{"formula": "CH3O adsorbed on Ru(10-15)", "xc": "rev-vdW-DF2", "closest O(ads)–Ru(surf) contact [angstrom]": 2.07, "intramolecular C–H bond length of the adsorbed species [angstrom]": 1.10, "intramolecular C–O bond length of the adsorbed species [angstrom]": 1.43}